Compound, Case, Functional, "Change in the cell's outward dipole (after the step, with any gaseous product gone, from the surface before the step) [e Å]"
(101) face of α-cristobalite (SiO2) bearing 4.9 single silanols (≡Si–OH) per square nanometre, "reaction O-SiI3* + NH3 → O-SiI2(NH2)* + HI (co-reactant's ligand exchange; following O-H* + SiI4 → O-SiI3* + HI; the grafted Si is bonded to one O of the surface), simulation box cross-sectional area: 1.63 nm2", r2SCAN+rVV10, 0.11